Calculated properties

CrAl7 (Cmmm), element: Al by r2SCAN, with a core hole -> mean Al 2p3/2 BE (with core hole) 72.56 eV, site-to-site spread in Al 2p3/2 binding energy (max − min) 0.13 eV